DFT (r2SCAN) run on Sc8PtGa2 (space group C2/m) finished: EFG tensor eigenvalue Vzz for Ga = 4.59 ×10²¹ V/m², EFG asymmetry (Ga) = 0.08, magnitude of the Ga quadrupole coupling constant = 19.0 MHz, max. NQR freq. (Ga) = 9.50 MHz
DFT (r2SCAN) run on CaAg2RuF8 (space group P2/m) finished: EFG tensor eigenvalue Vzz for Ag = 7.61 ×10²¹ V/m², EFG asymmetry (Ag) = 0.27, EFG tensor eigenvalue Vzz for Ca = -4.88 ×10²¹ V/m², EFG asymmetry (Ca) = 0.99, magnitude of the Ca quadrupole coupling constant = 4.82 MHz, max. NQR freq. (Ca) = 0.924 MHz
DFT (r2SCAN) run on K6TiF12 (space group R-3) finished: EFG tensor eigenvalue Vzz for K = -1.96 ×10²¹ V/m², EFG asymmetry (K) = 0.83, magnitude of the K quadrupole coupling constant = 2.86 MHz, max. NQR freq. (K) = 1.59 MHz, EFG tensor eigenvalue Vzz for Ti = 1.21 ×10²¹ V/m², EFG asymmetry (Ti) = 0.00
r2SCAN+rVV10 run on CsTl2AgCl4 (space group Cmcm) finished: EFG tensor eigenvalue Vzz for Ag = 1.24 ×10²¹ V/m², EFG asymmetry (Ag) = 0.68
DFT (r2SCAN) run on La2Pt3AuAs4 (space group P-4m2) finished: EFG tensor eigenvalue Vzz for La = -3.47 ×10²¹ V/m², EFG asymmetry (La) = 0.59, magnitude of the La quadrupole coupling constant = 17.3 MHz, max. NQR freq. (La) = 3.57 MHz
r2SCAN+rVV10 run on C12H26Cl2N2O4Pd (space group P-1) finished: EFG tensor eigenvalue Vzz for N = -4.52 ×10²¹ V/m², EFG asymmetry (N) = 0.43, magnitude of the N quadrupole coupling constant = 2.23 MHz, max. NQR freq. (N) = 1.92 MHz, EFG tensor eigenvalue Vzz for Cl = 16.3 ×10²¹ V/m², EFG asymmetry (Cl) = 0.12
DFT (r2SCAN) run on Sr2Pt4In3Sb (space group P-4m2) finished: EFG tensor eigenvalue Vzz for Sr = -0.65 ×10²¹ V/m², EFG asymmetry (Sr) = 0.83, magnitude of the Sr quadrupole coupling constant = 4.80 MHz, max. NQR freq. (Sr) = 0.754 MHz, EFG tensor eigenvalue Vzz for Sb = -10.1 ×10²¹ V/m², EFG asymmetry (Sb) = 0.00
DFT (r2SCAN) run on NiSbAs (space group P2/m) finished: EFG tensor eigenvalue Vzz for Sb = 12.1 ×10²¹ V/m², EFG asymmetry (Sb) = 0.83, magnitude of the Sb quadrupole coupling constant = 158 MHz, max. NQR freq. (Sb) = 43.1 MHz, EFG tensor eigenvalue Vzz for As = 7.91 ×10²¹ V/m², EFG asymmetry (As) = 0.52
DFT (r2SCAN) run on LaPdGa2 (space group R-3m) finished: EFG tensor eigenvalue Vzz for La = 2.39 ×10²¹ V/m², EFG asymmetry (La) = 0.00, magnitude of the La quadrupole coupling constant = 11.9 MHz, max. NQR freq. (La) = 2.55 MHz, EFG tensor eigenvalue Vzz for Pd = 1.53 ×10²¹ V/m², EFG asymmetry (Pd) = 0.00
DFT (r2SCAN) run on Ra2HfSnO6 (space group Fm-3m) finished: EFG tensor eigenvalue Vzz for Ra = 0.00 ×10²¹ V/m², EFG tensor eigenvalue Vzz for Hf = 0.00 ×10²¹ V/m², EFG tensor eigenvalue Vzz for Sn = 0.00 ×10²¹ V/m², EFG tensor eigenvalue Vzz for O = 6.27 ×10²¹ V/m², EFG asymmetry (O) = 0.00, magnitude of the O quadrupole coupling constant = 3.88 MHz
r2SCAN+rVV10 run on CaNi (space group R-3m) finished: EFG tensor eigenvalue Vzz for Ca = -1.03 ×10²¹ V/m², EFG asymmetry (Ca) = 0.00, magnitude of the Ca quadrupole coupling constant = 1.02 MHz, max. NQR freq. (Ca) = 0.218 MHz, EFG tensor eigenvalue Vzz for Ni = -4.21 ×10²¹ V/m², EFG asymmetry (Ni) = 0.00
DFT (r2SCAN) run on Ti2Mn (space group I4/mmm) finished: EFG tensor eigenvalue Vzz for Ti = -0.05 ×10²¹ V/m², EFG asymmetry (Ti) = 0.00, magnitude of the Ti quadrupole coupling constant = 0.287 MHz, max. NQR freq. (Ti) = 0.061 MHz, EFG tensor eigenvalue Vzz for Mn = 0.60 ×10²¹ V/m², EFG asymmetry (Mn) = 0.00